First-principles data

## trigonal As₂La₃Te (P-3m1)
PBEsol+SOC results
resistivity at 300 K (a): 20 μΩ cm
resistivity at 300 K (c): 44 μΩ cm

## orthorhombic Pd₃Te₂ (Cmcm)
PBEsol+SOC results
resistivity at 300 K (a): 36 μΩ cm
resistivity at 300 K (b): 80 μΩ cm
resistivity at 300 K (c): 31 μΩ cm

## ilmenite-type zinc metasilicate
DFT-r2SCAN results
highest phonon frequency: 918 cm-1
highest longitudinal phonon frequency at gamma: 918 cm-1
mean phonon frequency: 464 cm-1
Debye temperature of the mean phonon frequency: 890 K
widest phonon gap: 0 cm-1
zero point energy: 86.3 meV/atom

## tetragonal MgPd₂Sb₂Zr (I-42d), at T = 300 K
DFT-r2SCAN results
frequency below which heat is carried in 100 nm grains (50%): 63 cm-1
frequency below which heat is carried in 100 nm grains (90%): 120 cm-1